When BaAu3GaS4 (space group C2/c) is calculated with DFT (r2SCAN), the magnetic moment is 0.00 μB/atom.
We ran r2SCAN+rVV10 on Cu₄(SO₄)Te (space group No. 14) and found that its ΔH_f is -0.76 eV per atom.
We ran r2SCAN+rVV10 on CuWO₃(NO₃) (space group No. 189) and found that its mass density is 5.33 g/cm^3, its energy relative to competing phases is 344 meV/atom, its cohesive energy of the solid is 4.79 eV per atom and its Fermi-level density of states is 0.29 per eV per atom.
We ran r2SCAN+rVV10 on Zn5Te3Se2 (space group I4/mmm) and found that its mass density is 5.77 g/cm^3, its energy relative to competing phases is 266 meV/atom, its cohesive energy of the solid is 2.52 eV per atom and its Fermi-level density of states is 0.07 per eV per atom.
When Zr₄Sb₂O₁₁ (space group No. 9) (no spin) is calculated with DFT (r2SCAN), the ΔH_f is -3.01 eV per atom.
We ran r2SCAN+U on CaNiIn₂O₅ (space group No. 62) and found that its mass density is 6.30 g/cm^3 and its energy relative to competing phases is 39 meV/atom.
We ran r2SCAN+rVV10 on MoNi₂ZnP₃ (space group No. 6) and found that its energy relative to competing phases is 70 meV/atom, its cohesive energy of the solid is 4.48 eV per atom and its Fermi-level density of states is 0.35 per eV per atom.
When TiNb₂O₅ (space group No. 2) is calculated with r2SCAN+U, the volume per atom is 11.8 Å³ per atom.